Computed values

HSE06@PBE run on LiBaGaF6 (P-31c), +1% uniaxial strain along [0001] finished: computed band gap = 8.33 eV
PET-OMAD-S (machine-learned potential) run on ordered Mg0.5Zn0.5O (R3m), ε_biax = -1.5% in the (10-10) plane finished: energy relative to the unstrained cell = 3.110 meV/atom, mean in-plane stress, positive in tension = -2.755 GPa